DFT results

Compound; Space group; System; Method; Remark; Result
Rh2Ni3; -; (001) thin film, ~13 Å thick ({110} of the parent cubic lattice), outermost Ni replaced by Co; r2SCAN; -; net magnetic moment 1.11 μB per atom
HfNiSi; R-3m, rhombohedral; -; r2SCAN+rVV10; doubtful: the gap is so narrow that the bands may be inverted; mean electron effective mass 3.13 electron masses
ordered Zr0.5Ti0.5Se2; P2/m, monoclinic; antimony-on-selenium substitution (SbSe) (next to 2 Ti and 1 Zr), 1-in-16 replacement; r2SCAN+D3(BJ); -; "lattice constant a 6.022 Å; lattice constant b 3.681 Å; lattice constant c 6.377 Å; mean distance from the doped site to its 3 nearest neighbours 2.832 Å; change in volume per atom -0.516 %"
Y6Si2SbTe3; P-1; In substituting for Si, 1 in 6; r2SCAN+SOC; doubtful: it includes the strain energy of another functional's geometry; substitution energy 1.32 eV
MgVPd14; P4/mmm, tetragonal; copper-on-palladium substitution (Cu_{Pd}) (site 1 of 5), 1-in-28 replacement; PBEsol; -; "density of states within about 0.4 eV of the Fermi level 1.160 states/eV per atom; spin polarisation near the Fermi level 6.34 %; largest spin moment on one atom 0.673 μB"
Zr3CoGe2; Pnma, orthorhombic; (100) surface, 16.0-Å-thick slab; MACE-MPA-0 (machine-learned potential); -; surface energy 1.69 J/m²
TiAu2Al; Fm-3m, cubic; copper-on-gold substitution (CuAu), 1-in-16 replacement; r2SCAN; -; "lattice constant a 6.392 Å; mean distance from the doped site to its 8 nearest neighbours 2.762 Å; change in volume per atom -0.904 %"
Ca3PdZn8; C2/m, monoclinic; (100) surface, 13.1-Å-thick slab; r2SCAN+D3(BJ)-ATM; -; surface energy 1.03 J/m²
AgInSe2; R-3m, rhombohedral; tin-on-indium substitution (SnIn), 1-in-7 replacement; AM05; doubtful: it includes the strain energy of another functional's geometry; substitution energy 0.02 eV
Ti2Cu3Si; P63/mmc, hexagonal; (10-10) surface, 8.4-Å-thick slab; PBEsol; -; surface energy 2.11 J/m²
Ti4NbCN4; R-3m, rhombohedral; neutral titanium vacancy (VTi) (next to 3 C and 3 N), 40-atom supercell, referenced to the pure elements; r2SCAN; -; formation energy 5.30 eV
Pb3SnSSe3; P1, triclinic; neutral sulfur-on-lead antisite (SPb) (site 2 of 3), 32-atom supercell, referenced to the pure elements; HSE06; -; formation energy 2.21 eV
La6CuSe5; C2/m, monoclinic; (010) surface, 6.4-Å-thick slab; PBEsol; -; calculated band gap 0.00 eV
BaAu2Ga2; P4/nmm, tetragonal; neutral gallium vacancy (VGa) (5-fold site), 40-atom supercell, referenced to the pure elements; OFR2; doubtful: it includes the strain energy of another functional's geometry; formation energy 1.01 eV
Ba3SnN; P63/mmc, hexagonal; (11-20) surface, 7.6-Å-thick slab; rev-vdW-DF2; -; density of states within about 0.2 eV of the Fermi level 0.947 states/eV per atom
FrAuSe; Cmcm, orthorhombic; (100) surface, 14.6-Å-thick slab; r2SCAN+D4; -; ionization potential 4.14 eV
Sr2Rh3Sn; R-3m; -; HSE06; -; density of states within about 0.4 eV of the Fermi level 0.398 states/eV per atom
ordered Cd0.5Zn0.5Te; P3m1, trigonal; vanadium-on-zinc substitution, 1-in-9 replacement; r2SCAN; doubtful: the run may have ended in a false, metastable or unconverged electronic or spin state; "calculated widest gap near the Fermi level 0.765 eV; calculated gap between filled and empty levels 0.000 eV"
RbLi2F3; Immm, orthorhombic; -; PBEsol; -; bulk modulus 49 GPa
SrGeF6; R-3, rhombohedral; neutral fluorine vacancy (VF), 32-atom simulation cell; r2SCAN; -; "net spin moment of the cell 1 μB; largest spin moment on one atom 0.199 μB"
Mo4GaSe8; I-4m2, tetragonal; sulfur-on-selenium substitution (SSe) (3-fold site), 1-in-16 replacement; BEEF-vdW; doubtful: the cells may differ in a second way, such as a distortion that only some of them made, so their differences needn't come from the stated change; "density of states within about 0.4 eV of the Fermi level 0.405 states/eV per atom; spin polarisation near the Fermi level -8.80 %; net spin moment of the cell 1.97 μB; largest spin moment on one atom 0.240 μB"
TiRh5As; P4/mmm, tetragonal; iridium-on-rhodium substitution (IrRh) (11-fold site), 1-in-20 replacement; PBEsol; -; density of states within about 0.4 eV of the Fermi level 0.805 states/eV per atom
ordered In0.5Ga0.5S0.25Se0.75; P3m1, trigonal; zinc-on-indium substitution (ZnIn) (next to 1 In and 3 S), 1-in-8 replacement; r2SCAN+D3(BJ); -; "lattice constant a 3.845 Å; lattice constant c 16.06 Å; mean distance from the doped site to its 4 nearest neighbours 2.422 Å; change in volume per atom -2.484 %"
SbAt3; R-3; sheet, 1 layer; HSE03; -; ionization potential 6.11 eV